| Crystal | Symmetry | Case | Method | Result |
|---|---|---|---|---|
| first transition state in the aqueous cleavage of the Si-N bond of Si(NHSiH3)2(OH)-NHSiH3 (a cluster model of silicon nitride) by F⁻ | - | 3 further explicit waters, etchant at 1 mol/L, associative path; at this point: Si-F forms | ωB97M-V/SMD//B3LYP-D4 | Si-N Wiberg bond order (bond to the leaving group) 0.72; intrinsic atomic orbital charge on the central Si 1.76 e; intrinsic atomic orbital charge on the leaving N -1.17 e; Si-F Wiberg bond order (forming bond) 0.20 |
| cubic NiAl | #221 | free-standing 0.72 nm thick (100) film, 5 atomic planes, Al termination on each side, ordered H adsorption on the top surface at 6.1 atoms nm⁻² | PBEsol on rescaled r2SCAN geometries | density of states at the Fermi level (per atom of the conductor) 0.392 states/(eV atom) |